First-principles data

[r²SCAN] Al2GeO5 (space group Cmcm): directionally averaged hole effective mass (harmonic mean) = 2.081 m_e
[WC] Ga4NP2Sb (space group Pmm2, No. 25), V_{Sb}^{0}, supercell size: 32 atoms: DOS near E_F (about ±0.4 eV) = 0.147 states/eV per atom
[HSE06] CaAg2Ga2(1 0 0) surface (space group P4/nmm, No. 129), 4.3 Å thin film: calculated band gap = 0.00 eV
[r²SCAN] ordered Sn0.4Ge0.6Te(0 1 0) surface (space group Cm, No. 8), 4.3 Å thin film: conduction band minimum below the vacuum level = 3.91 eV
[PBEsol] Fe3Co4Pt (space group I4/mmm, No. 139), Pt_{Co}^{0}, supercell size: 32 atoms: largest displacement of a host atom = 0.128 Å
[mBEEF] ScHf5Si4 (space group P4/m), neutral Hf vacancy (6-fold site), 40-atom cell, from the pure elements (remark: doubtful: it includes the strain energy of another functional's geometry): defect formation enthalpy ΔH_f = 3.50 eV
[r²SCAN] FrScSe2(11-20) surface (space group P63/mmc, No. 194), 10.0 Å thin film: surface formation energy = 0.37 J/m^2
[r²SCAN] HfZr2Rh3, (001)-cut slab, film thickness ~15 Å, plane indexed on the ordered lattice, Ir replacing the outermost Rh atoms: DOS near E_F (about ±0.2 eV) = 0.389 states/eV per atom
[r2SCAN+SOC] Sn3Cu2Ag (space group R-3c, No. 167): average volume per atom = 20.1 Å3/atom
[LC-ωPBE] ordered Cs0.5Rb1.5CdSnTe4 (space group P222, No. 16): calculated band gap = 6.05 eV
[PBEsol] B2 IrAl (space group Pm-3m), Zr substituting for Ir, 1 in 16: DOS near E_F (about ±0.4 eV) = 0.443 states/eV per atom
[r2SCAN+rVV10+SOC] ordered Ga0.8Al0.2P0.8Sb0.2 (space group Cm, No. 8) (remark: doubtful): directionally averaged hole effective mass (harmonic mean) = 0.299 m_e
[HSE06] nickel metasilicate (space group C2/c, No. 15), V_{Ni}^{0} (4-fold site), 40-site supercell, all Δμ = 0 relative to the elemental phases: defect formation enthalpy ΔH_f = 5.80 eV
[r²SCAN] Mg5SbZn3S9 (space group P1, No. 1), intermediate pair configuration (remark: doubtful): calculated widest gap in the density of states around E_F = 1.034 eV
[r²SCAN] Sc3Cd2InO8 (space group Cm, No. 8): E_form = -2.64 eV atom⁻¹
[r²SCAN] CaMg2PBi (space group P3m1, No. 156): E_form = -0.86 eV atom⁻¹
[HSE06+D3] ordered W0.5Mo0.5S0.5Se1.5 (space group Pmc21, No. 26), two-dimensional crystal, 2-layer stack (remark: doubtful): E_vac − E_VBM = 5.88 eV
[r²SCAN] ScCu2O4 (space group C2/c, No. 15), Lu_{Sc}, substitution level 1/4: a-axis lattice constant = 7.584 Å, lattice constant b = 9.395 Å, c-axis lattice parameter = 5.429 Å, mean dopant–neighbour distance over the 8 closest atoms = 2.319 Å, ΔV/V (per-atom volumes) = 1.775 %
[r2SCAN+SOC] Ba2Ti5O9 (space group P4/mmm, No. 123), La_{Ba}, substitution level 1/4: ΔE_sub = -0.96 eV
[LDA] Ti2VSn, (110)-cut slab, film thickness ~12 Å, plane indexed on the ordered lattice, Pb replacing the outermost Sn atoms (remark: doubtful): vacuum work function = 4.32 eV
[r²SCAN] ZrAuIn(11-20) surface (space group P63mc, No. 186), 4.6 Å thin film: DOS near E_F (about ±0.2 eV) = 0.939 states/eV per atom
[PET-MAD-S 1.6 (machine-learned potential)] Pb6S2Se3Te (space group C2/m): G_VRH = 18.46 GPa, E_Hill = 46.84 GPa, VRH Poisson's ratio = 0.269
[r2SCAN+D4] CaCu2Al (space group P63/mmc, No. 194) (remark: doubtful): DOS near E_F (about ±0.4 eV) = 0.432 states/eV per atom
[PET-OMat-S (machine-learned potential)] Zr5NbC6 (space group C2/m, No. 12): G_VRH = 161.2 GPa, E_Hill = 392.3 GPa, VRH Poisson's ratio = 0.217, polycrystalline longitudinal sound velocity = 8.130 km s⁻¹, polycrystalline transverse sound velocity = 4.888 km s⁻¹, elastic-constant Debye temperature T_D = 689.1 K